Computed values

PBEsol on HSE06 geometries predicts that a defect pair of tin incorporated on the hafnium sublattice and titanium incorporated on the hafnium sublattice in monoclinic HfO2 in P2_1/c, no. 14 (spin-1/2 center with charge +1 and roughly C1 symmetry) has a total hafnium spin population of -0.03 electrons, a total oxygen spin population of 1.06 electrons, a total tin spin population of 0.00 electrons and a total titanium spin population of -0.03 electrons.